Computed values

* NiPt7Cu (Imm2): r2SCAN mean distance from Pt to its 12 nearest neighbours 2.742 Å
* RhPd4Pt4 (Cm): r2SCAN mean distance from Pt to its 12 nearest neighbours 2.765 Å, mean distance from Pd to its 12 nearest neighbours 2.765 Å
* Ni2Pt2Ag5 (Immm): r2SCAN mean distance from Pt to its 12 nearest neighbours 2.757 Å
* Co3PtCu8Al2 (Pm): PBEsol mean distance from Pt to its 12 nearest neighbours 2.588 Å, mean distance from Co to its 12 nearest neighbours 2.558 Å
* Mo2Ir5Pt (Amm2): r2SCAN mean distance from Pt to its 12 nearest neighbours 2.747 Å
* Co2Ni3PtCu8 (C2): PBEsol mean distance from Pt to its 12 nearest neighbours 2.551 Å, mean distance from Ni to its 12 nearest neighbours 2.514 Å
* Fe2Pd2Ni3Pt3 (P1): r2SCAN mean distance from Pt to its 12 nearest neighbours 2.673 Å
* Re3PtFe4 (Fmm2): PBEsol mean distance from Pt to its 12 nearest neighbours 2.593 Å
* FePd4CoPt3 (Cm): PBEsol mean distance from Pt to its 12 nearest neighbours 2.731 Å, mean distance from Co to its 12 nearest neighbours 2.681 Å
* MnPtFe10 (P1): PBEsol (remark: doubtful) mean distance from Pt to its 12 nearest neighbours 2.493 Å
* Ti4Cu2AlPt3 (Amm2): PBEsol mean distance from Pt to its 12 nearest neighbours 2.745 Å
* Ni3Pt5Pd6Al2 (C2): r2SCAN mean distance from Pt to its 12 nearest neighbours 2.717 Å, mean distance from Ni to its 12 nearest neighbours 2.705 Å
* WNi3Pt3Cu5 (Cm): r2SCAN mean distance from Pt to its 12 nearest neighbours 2.636 Å, mean distance from Ni to its 12 nearest neighbours 2.599 Å
* FePt3Au2 (C2/m): r2SCAN mean distance from Pt to its 12 nearest neighbours 2.808 Å, mean distance from Au to its 12 nearest neighbours 2.830 Å
* IrNi5PtAg (I2_12_12_1): PBEsol mean distance from Pt to its 12 nearest neighbours 2.601 Å
* Pd7PtSn (Fmm2): r2SCAN mean distance from Pt to its 12 nearest neighbours 2.797 Å
* Cu8Pt3 (C2/m): r2SCAN mean distance from Pt to its 12 nearest neighbours 2.619 Å
* Ir4Co8NiPt (C2): r2SCAN mean distance from Pt to its 12 nearest neighbours 2.604 Å, mean distance from Ni to its 12 nearest neighbours 2.593 Å
* Ni3Co2Pt (Pm): r2SCAN mean distance from Pt to its 12 nearest neighbours 2.579 Å, mean distance from Co to its 12 nearest neighbours 2.533 Å
* FePdNi2Pt (P1): r2SCAN mean distance from Pt to its 12 nearest neighbours 2.653 Å
* Nb4Pd7Pt5 (Cm): r2SCAN mean distance from Pt to its 12 nearest neighbours 2.797 Å, mean distance from Pd to its 12 nearest neighbours 2.797 Å
* Zr4Pd3PtGe4 (Pm): r2SCAN mean distance from Pt to its 12 nearest neighbours 2.881 Å, mean distance from Pd to its 12 nearest neighbours 2.884 Å
* Co6PdPtNi (Cm): PBEsol mean distance from Pt to its 12 nearest neighbours 2.565 Å, mean distance from Pd to its 12 nearest neighbours 2.569 Å